Calculations on the reaction TiF2* → TiF* + F* on Si-terminated C49-TiSi2(021) (axes a < c < b) with rev-vdW-DF2 (remark: this method missed its lab check; the surface itself rearranges) yield an activation barrier from the adsorbed reactant of 0.59 eV.
Calculations on PdHf2H2 (space group I4/mmm) (after r2SCAN structural relaxation) with HSE06 yield a product ρλ of resistivity and mean free path (constant mean free path, along a) of 9.08 ×10⁻¹⁶ Ω m², a product ρλ of resistivity and mean free path (constant mean free path, along c) of 8.37 ×10⁻¹⁶ Ω m² and a product ρλ of resistivity and mean free path (constant mean free path, from the conductivity's mean over directions) of 8.83 ×10⁻¹⁶ Ω m².
With scalar-relativistic ωB97M-V, we obtain for a pair of neutral O and Os atoms in vacuum (lowest electronic state found, relative to the separated-atom limit) (remark: not checked against measurements) an interaction energy (0.2 Å apart) of 9487.3 eV, an interaction energy (0.25 Å apart) of 5830.5 eV, an interaction energy (0.3 Å apart) of 3779.9 eV, an interaction energy (0.35 Å apart) of 2518.5 eV, an interaction energy (0.4 Å apart) of 1735.6 eV and an interaction energy (0.45 Å apart) of 1234.0 eV.
With PBEsol on HSE06 geometries, we obtain for Mg incorporated on the Si sublattice neighboring As incorporated on the Si sublattice in quartz (SiO2) (space group P3221) (charge 0, spin 1/2, about C1 symmetry, nucleus: O with 2 Si at 1.61 to 1.63 Å, 5.03 Å from the atom with the most spin) (remark: HSE06, which gave the structure, may spread the hole too far) an isotropic ¹⁷O hyperfine coupling a of -3.50 MHz, an axial ¹⁷O hyperfine coupling b (A∥ = a + 2b) of -7.21 MHz, a quadrupole coupling eQVzz/h of ¹⁷O of -4.85 MHz and a net spin on the atom (in its Voronoi cell) of 0.043 electrons.
With CCSD(T)//ωB97X-D3(BJ), we obtain for the reaction BCl(NH3)(g) + e⁻ → BCl⁺(g) + NH3(g) + 2e⁻ (remark: not checked against measurements) a thermochemical threshold energy at 0 K of 10.15 eV.
Calculations on Cr incorporated on the Cu sublattice in khatyrkite (Al2Cu) with RPBE (remark: not checked against measurements) yield a lowest principal value of the elastic dipole (positive if it expands the crystal) of 0.6 eV, a middle principal value of the elastic dipole (positive if it expands the crystal) of 2.4 eV and a highest principal value of the elastic dipole (positive if it expands the crystal) of 2.4 eV.
With r2SCAN, we obtain for Pca2₁ Hf0.5Zr0.5O2 with 6.25% Nb on cation sites and 3.12% N on anion sites (all stresses relaxed to zero, one SQS model Hf15Zr15Nb2O62N2, homogeneous (not domain-wall) switching with polar and spacer layers swapped) (remark: not checked against measurements; another path to the same state is lower) a switching barrier of 58.2 meV per formula unit.
With HSE06, we obtain for W substitutional at the Zr site of freestanding single-layer 1T-ZrS2 (remark: r2SCAN+rVV10 and HSE06 give different structures; such sites, shapes and spins missed their lab check) a distance from the W atom to its nearest neighbour, S (charge +1) of 2.26 Å and a Bader charge of the W atom (charge +1) of 1.91 e.
With ωB97M-V/C-PCM//B3LYP-D4, we obtain for aqueous Si–N cleavage of the Si(NH2)2(OH)-NHSiH3 cluster model of SiN_x with water as the reactant and NH3 as the promoter (3 extra explicit H2O, [etchant] = 1 M, associative pathway) (remark: this method missed its lab check) a Gibbs energy of the fourth intermediate relative to the separated reactants (adduct, 25 °C) of 27.2 kJ/mol, a Gibbs energy of the fifth transition state relative to the separated reactants (Si-N breaks, 25 °C) of 32.4 kJ/mol and a Gibbs energy of the product complex relative to the separated reactants (25 °C) of -17.6 kJ/mol.
Calculations on the gas-phase EI fragmentation pathway WH2Cl + e⁻ → WHCl + H⁺ + 2e⁻ with B2GP-PLYP-D3(BJ)//ωB97X-D3(BJ) (remark: not checked against measurements) yield a thermochemical threshold energy at 0 K of 16.50 eV.
With HSE06 + Boltzmann transport with a constant relaxation time, we obtain for L12 SnPt3 (space group Pm-3m) (after r2SCAN structural relaxation) (remark: the same calculation in r2SCAN missed its lab check on Hall coefficients for a constant mean free path; the lattice has imaginary phonons at 295 K in one or more functionals; the mean Hall coefficient's sign depends on the scattering that is assumed) an ordinary weak-field Hall coefficient at 295 K (negative if electron-like) of -9.18 ×10⁻¹⁰ m³/C.
Calculations on adsorbed CH3CHO on Co/Si-terminated CoSi2(110) with RPBE//rev-vdW-DF2 (remark: the same calculation in rev-vdW-DF2 missed its lab check) yield an adsorption energy (negative if bound) of -0.93 eV and a formation energy (against CH4(g), H2O(g) and H2(g)) of 1.78 eV.
Calculations on a single Al atom adsorbed on unsupported monolayer h-BN with an O-substituted B vacancy (3 rim sites occupied by O) with HSE06+rVV10 on r²SCAN+rVV10 geometries (remark: not checked against measurements) yield a barrier to pass through the sheet from where it lands of 1.46 eV.
Calculations on the gas-phase dissociative electron attachment e⁻ + AsCl2(NEtMe) → AsCl2⁻ + NEtMe with r²SCAN-D4//ωB97X-D3(BJ) (remark: not checked against measurements; a ground state's spin is unsure) yield a thermochemical threshold energy at 0 K of 0.71 eV.
With HSE06 on r²SCAN geometries, we obtain for an O atom (bonded to 3 Ga; 2.77 Å from the defect) at an O vacancy holding two H (charge +2; as one H on metal and a hydroxyl; the missing O was bonded to 3 Ga; nearest metals Ga at 1.8 Å, Ga at 1.8 Å, Ga at 2.6 Å, Ga at 3.1 Å and Ga at 3.5 Å) in amorphous Ga2O3 (remark: such values missed their lab check; a learned potential made the glass) a quadrupole coupling C_Q of ¹⁷O of 6.67 MHz.
Calculations on SiMe3(NMe2) adsorbed on Si(110), with one H on each top Si atom (adsorbed without dissociation, 0.80/nm²) with rev-vdW-DF2//r²SCAN+rVV10 (remark: not checked against measurements) yield an adsorption energy (negative if bound) of -0.44 eV.